Calculated properties

With r2SCAN+rVV10, we obtain for zb-AlN:Ga,La with Ga on 12.5% and La on 12.5% of cation sites (0 GPa, Al$_{36}$Ga$_{6}$La$_{6}$N$_{48}$ quasirandom supercell, single configuration) an average AIM (Bader) charge of Al of 2.48 e, an average AIM (Bader) charge of La of 1.80 e, an average AIM (Bader) charge of Ga of 1.59 e and an average AIM (Bader) charge of N of -2.29 e. Calculations on rocksalt AlN co-doped with 8.33% Si on the cation sublattice and 8.33% C on the anion sublattice (0 GPa, Al$_{44}$Si$_{4}$C$_{4}$N$_{44}$ quasirandom supercell, single configuration) with r2SCAN+rVV10 yield an average AIM (Bader) charge of Al of 2.54 e, an average AIM (Bader) charge of Si of 3.08 e, an average AIM (Bader) charge of N of -2.54 e and an average AIM (Bader) charge of C of -3.14 e. With r2SCAN+rVV10, we obtain for rock salt AlN with Li on 2.08% of the cation sites and Ti on 4.17% of the cation sites (stress-free, one quasi-random Al45Ti2LiN48 cell) an average AIM (Bader) charge of Al of 2.54 e, an average AIM (Bader) charge of Li of 0.88 e, an average AIM (Bader) charge of Ti of 2.11 e and an average AIM (Bader) charge of N of -2.49 e. Calculations on rock salt AlN with Sr on 4.17% of the cation sites and Hf on 4.17% of the cation sites (stress-free, one quasi-random Al44Sr2Hf2N48 cell) with r2SCAN+rVV10 yield an average AIM (Bader) charge of Al of 2.53 e, an average AIM (Bader) charge of Hf of 2.42 e, an average AIM (Bader) charge of Sr of 1.35 e and an average AIM (Bader) charge of N of -2.48 e. With r2SCAN+rVV10, we obtain for wurtzite AlN alloyed with Zn and Zr at 16.7% and 16.7% of the cation sites, respectively ((0001) film, biaxial strain ε = 0%, one quasi-random cation arrangement in an Al$_{32}$Zn$_{8}$Zr$_{8}$N$_{48}$ cell) an average AIM (Bader) charge of Al of 2.50 e.